Task: estimate the HSE06 on r2SCAN geometries result for an In atom (neighbours O at 2.07, 2.13, 2.16, 2.21, 2.33 and 2.34 Å; nearest metal In at 3.03 Å; 5.02 Å from the defect) at an O vacancy holding one H (charge 0; as H on metal; the missing O was bonded to 1 In, 1 Ga and 2 Zn; nearest metals Ga at 1.8 Å, Zn at 1.9 Å, Zn at 2.2 Å, In at 2.4 Å and Zn at 3.4 Å) in a-InGaZnO4 obtained at a quenching rate of 270 K ps⁻¹ (remark: not checked against measurements; a learned potential made the glass; it may ionize in a larger cell; this method's Ga and In couplings were 30 to 70% too small in two measured radicals; the isotropic part lacks core polarization; this form is never the stable one in HSE06).
Answer: isotropic ¹¹⁵In hyperfine coupling 70.0 MHz, principal ¹¹⁵In hyperfine value (smallest in size) 69.1 MHz, principal ¹¹⁵In hyperfine value (middle in size) 69.3 MHz and principal ¹¹⁵In hyperfine value (largest in size) 71.6 MHz